Computed values

| crystal | space group | system | observed | functional | remark | result |
|---|---|---|---|---|---|---|
| VCu2Zn | I4/mmm | - | - | r²SCAN | - | calculated energy band gap 0.00 eV |
| Sc2Ir2B | Cmcm | - | - | r²SCAN | - | ΔEf -0.79 eV/atom |
| GaCrGeS5 | P3m1 | - | - | r2SCAN+rVV10 | the magnetic order is undecided | max. atomic moment 2.58 Bohr magnetons; Js 0.16 T; abs((N_↑ − N_↓)/(N_↑ + N_↓)) at EF 65 %; energy advantage of parallel spin alignment over the best alternative arrangement 0.0 meV per magnetic atom |
| Li5AsO | Pnma | - | - | HSE | - | calculated direct band gap 2.33 eV; calculated Eg (with SOC) 2.30 eV |
| YAu4P2F | Pm | - | - | r2SCAN+rVV10 | - | V/N 18.1 Å3/atom |
| BaY2MnHPO2F2 | R3m | - | - | HSE | - | calculated direct band gap 2.61 eV |
| Ti3NbP5 | P2_1/m | - | - | r2SCAN+rVV10 | - | calculated density 4.59 g/cm3; ΔE vs. competing phases 56 meV per atom; cohesive energy (E_coh) 5.46 eV/atom; electronic density of states at the Fermi level N(EF) 0.53 per eV per atom |
| Ti4MoNi3 | Pmma | - | - | r²SCAN | - | shear modulus 38.8 GPa; modulus of elasticity in tension 108 GPa |
| Fe(CH6N3)2(SO4)2F | C2/c | - | - | the RPA on the spins' coupling (on r2SCAN+U's orbitals) | - | E_AFM − EFM (RPA) -27 meV per magnetic atom; superexchange interaction via one bridging anion in the random-phase approximation -13.7 meV |
| Bi4O2(SO4)S3 | Cm | - | - | r2SCAN+rVV10 | - | calculated energy band gap 2.25 eV |
| LaBi3O6 | I4/mmm | - | - | r2SCAN+rVV10 | - | net magnetic moment μ 0.00 μB per atom |
| Zr2Te3F2 | P2_1 | - | - | r2SCAN+rVV10 | - | V/N 25.2 Å3/atom |
| NiTaN2 | C2/m | - | - | r²SCAN | - | ΔEf -0.64 eV/atom |
| GeRuSiO6 | P2_1 | - | - | r²SCAN | - | calculated density 5.02 g/cm3; ΔE vs. competing phases 79 meV per atom; cohesive energy (E_coh) 5.48 eV/atom; electronic density of states at the Fermi level N(EF) 0.13 per eV per atom |
| FeZrF7 | P21/c | - | - | r2SCAN+U+rVV10 | - | V/N 12.5 Å3/atom |
| Sc2BeC2 | I4/mmm | - | - | r²SCAN | - | net magnetic moment μ 0.00 μB per atom |
| Mn4Co8Ge3P | I4/mmm | - | - | r²SCAN | - | shear modulus 106 GPa; modulus of elasticity in tension 273 GPa |
| K2Cu2TiTe4 | P4_2/mcm | - | - | r²SCAN | - | calculated density 4.75 g/cm3; ΔE vs. competing phases -45 meV per atom; cohesive energy (E_coh) 3.42 eV/atom |
| Cu6ThO8 | Fm-3m | - | - | r²SCAN | - | shear modulus 41 GPa; modulus of elasticity in tension 111 GPa |
| Ti2TaVN6 | P-4m2 | - | - | r²SCAN | - | net magnetic moment μ 0.00 μB per atom |
| ScVAsSe2 | C2/m | - | - | r2SCAN+rVV10 | - | calculated density 5.14 g/cm3; ΔE vs. competing phases 158 meV per atom; cohesive energy (E_coh) 4.71 eV/atom; electronic density of states at the Fermi level N(EF) 0.06 per eV per atom |
| AgP3 | I-42d | no spin | AgP3 (phase not stated): formation enthalpy -16.6 kcal/mol (298 K) | r2SCAN+rVV10 | - | ΔEf 0.09 eV/atom |
| Ca3SnO4 | C2/m | - | - | r²SCAN | - | calculated density 4.15 g/cm3; ΔE vs. competing phases 71 meV per atom; cohesive energy (E_coh) 5.34 eV/atom |
| Th2Co2In | P4/mbm | - | - | r²SCAN | - | net magnetic moment μ 0.00 μB per atom |
| SrCu4O3 | C2/m | - | - | r²SCAN | - | calculated density 5.63 g/cm3; cohesive energy (E_coh) 4.34 eV/atom |
| YZrNi2Si2 | P-6m2 | - | - | r²SCAN | - | shear modulus 80 GPa; modulus of elasticity in tension 201 GPa |
| calcium metaborate | P2_1 | - | - | r²SCAN | - | ion-clamped dielectric constant (r²SCAN) 3.02 |
| YMn2SnSi | I4mm | - | - | r²SCAN | - | ΔEf -0.45 eV/atom |
| Al2SiO5 | Imm2 | - | Al2SiO5 (β): density 3.25 g/cm³ | r²SCAN | - | calculated density 3.09 g/cm3; ΔE vs. competing phases 40 meV per atom; cohesive energy (E_coh) 6.42 eV/atom |
| Cu2NiWO5 | P-1 | - | - | r2SCAN+U | - | max. atomic moment 1.70 Bohr magnetons; Js 0.00 T; energy advantage of parallel spin alignment over the best alternative arrangement -3.8 meV per magnetic atom |
| Mo3Mn | P4/mmm | double counting: fixed, bands: r2scan, kelvin: 600 | - | r2SCAN+DMFT at 600 K with a fixed double counting, paramagnetic | - | charge gap of the paramagnetic DMFT solution 0.0 eV; largest screened local moment along one axis from paramagnetic DMFT 0.86 Bohr magnetons; largest instantaneous local magnetic moment along one axis from DMFT 2.10 Bohr magnetons |
| Ag4Se | P21/c | - | - | r2SCAN+rVV10 | - | calculated density 9.24 g/cm3; ΔE vs. competing phases 25 meV per atom; cohesive energy (E_coh) 3.13 eV/atom; electronic density of states at the Fermi level N(EF) 0.18 per eV per atom |